Calculated properties

## PbSnCs2Br6 (No. 83)
TPSS results
remark: doubtful: it includes the strain energy of another functional's geometry
alloy formation enthalpy from the P4/mbm parent compounds CsPbBr3 and CsSnBr3: 1.332 meV/atom

## Cs4Sn3PbBr12 (I4/m)
mBEEF results
remark: doubtful: it includes the strain energy of another functional's geometry
alloy formation enthalpy from the P4/mbm parent compounds CsPbBr3 and CsSnBr3: 1.080 meV/atom

## Pb3SnCs4Br12 (No. 87)
LDA results
remark: doubtful: it includes the strain energy of another functional's geometry
alloy formation enthalpy from the P4/mbm parent compounds CsPbBr3 and CsSnBr3: 0.629 meV/atom